Simulation summary

With r2SCAN, we obtain for SnGeSb2Te5(010) (Cm) (6.2 Å thick) a surface energy of 0.11 J/m².
With PET-OMat-S (machine-learned potential), we obtain for LiAg2Cd(110) (Fm-3m) (9.1 Å thick) a surface energy of 0.61 J/m².
With PET-MAD-S 1.6 (machine-learned potential), we obtain for B31 RhGe(001) (13.0 Å thick) a surface energy of 1.60 J/m².
Calculations on the (001) surface of Ti2C (Fd-3m) (8.6 Å film) with PBEsol (remark: doubtful: it includes the strain energy of another functional's geometry) yield a surface energy of 2.14 J/m².
Calculations on Fe2CoCu(110) (Pmmm) (6.2 Å thick) with PET-OMat-S (machine-learned potential) yield a surface energy of 1.98 J/m².
With LDA, we obtain for LiAg2Ge(110) (Fm-3m) (4.5 Å thick) (remark: doubtful: it includes the strain energy of another functional's geometry) a surface energy of 0.83 J/m².
With PBEsol, we obtain for GeSi5C2(11-20) (R3m) (6.5 Å thick) a surface energy of 0.94 J/m².
Calculations on C54 TiGe2(100) (3.7 Å thick) with revPBE (remark: doubtful: it includes the strain energy of another functional's geometry) yield a surface energy of 1.27 J/m².
Calculations on PtCu2(100) (I4/mmm) (4.1 Å thick) with rev-vdW-DF2 (remark: doubtful: it includes the strain energy of another functional's geometry) yield a surface energy of 2.08 J/m².
Calculations on Li2CaGeO4(100) (I-42m) (10.3 Å thick) with MACE-MPA-0 (machine-learned potential) yield a surface energy of 0.96 J/m².
With SevenNet-0 (machine-learned potential), we obtain for MnP-type NiGe(100) (10.8 Å thick) a surface energy of 1.36 J/m².
Calculations on the (110) surface of Li2O (Fm-3m) (8.2 Å film) with PW91 (remark: doubtful: it includes the strain energy of another functional's geometry) yield a surface energy of 0.93 J/m².
Calculations on L12 FePd3(111) (6.7 Å thick) with MEAM (force field) yield a surface energy of 1.78 J/m².
With PBEsol, we obtain for MgZnTe2(11-20) (P3m1) (4.4 Å thick) a surface energy of 0.28 J/m².
Calculations on the (11-20) surface of Sn4GeSeTe4 (R3m) (8.7 Å film) with PBE (remark: doubtful: it includes the strain energy of another functional's geometry) yield a surface energy of 0.19 J/m².
Calculations on TiRu2Al(110) (P4/mmm) (10.7 Å thick) with PET-OMAD-S (machine-learned potential) yield a surface energy of 2.55 J/m².
With CHGNet 0.3.0 (machine-learned potential), we obtain for MoP(11-20) (P-6m2) (11.2 Å thick) a surface energy of 1.15 J/m².
Calculations on the (100) surface of scrutinyite (PbO2) (5.1 Å thick) with r2SCAN yield a surface energy of 1.19 J/m².
Calculations on MnTe(11-20) (P6_3/mmc) (4.2 Å thick) with PET-OMat-S (machine-learned potential) (remark: not the ground state) yield a surface energy of 0.20 J/m².
Calculations on FeCoNi(010) (Imm2) (5.2 Å thick) with PET-OMat-S (machine-learned potential) yield a surface energy of 2.50 J/m².
Calculations on the (001) surface of Co (Fm-3m) (8.7 Å film) with SevenNet-l3i5 (machine-learned potential) yield a surface energy of 2.21 J/m². As measured, Co (Fm-3m) has a mean surface energy of 1.95 J/m² (solid-vapour, near melting point).
Calculations on the (110) surface of MnFeB8 (P2/m) (7.5 Å film) with SevenNet-0 (machine-learned potential) yield a surface energy of 1.71 J/m².
With MACE-MPA-0 (machine-learned potential), we obtain for Ti3CN2(001) (Immm) (9.0 Å thick) a surface energy of 2.72 J/m².
Calculations on the (110) surface of SiO2 (C2221) (13.1 Å film) with LDA (remark: doubtful: it includes the strain energy of another functional's geometry) yield a surface energy of 1.83 J/m². As measured, SiO2 (amorphous) has a mean surface energy of 0.259 J/m² (296 K, surface in air, HF solution calorimetry).